Benchmark for NaInO2 (R-3m)

Lattice constant c: calculated: PBEsol 16.39 Å; LAK 16.26 Å; vdW-DF2 16.62 Å; HSE06 16.41 Å; r²SCAN+D3 16.19 Å; PBE 16.61 Å; r2SCAN 16.32 Å; revPBE+D3 16.35 Å; vdW-DF-cx 16.45 Å; SCAN 16.21 Å; PBE0 16.38 Å; optB88-vdW 16.38 Å; AM05 16.49 Å; LDA 16.03 Å | expt.: 16.35 Å (CsCl2I type); 16.39 Å (α-NaFeO2 type, single crystal, X-ray diffraction)
Band gap: calculated: GLLB-SC 4.26 eV; PBE 1.92 eV; AM05 2.08 eV; mBJ 4.27 eV; GW (G0W0 from PBE) 3.25 eV; rVV10 1.77 eV; TASK, on the r²SCAN structure 3.94 eV; GW (G0W0 from HSE06) 4.68 eV; LDA 2.11 eV; r²SCAN+rVV10 2.70 eV; HSE06 3.59 eV; CAM-B3LYP, on the r²SCAN structure 6.58 eV; PBE0@PBE 4.20 eV; r2SCAN 2.69 eV | expt.: 3.9 eV (powder)
Lattice constant a: calculated: BEEF-vdW 3.295 Å; r²SCAN+D4 3.234 Å; PBE0 3.237 Å; HSE06+D3 3.206 Å; LDA 3.207 Å; PBE 3.283 Å; HSE06 3.238 Å; r2SCAN 3.241 Å; PBEsol 3.245 Å; vdW-DF3-opt2 3.255 Å; LAK 3.268 Å; BLYP 3.32 Å; optB86b-vdW 3.257 Å; optB88-vdW 3.268 Å | expt.: 3.235 Å (CsCl2I type)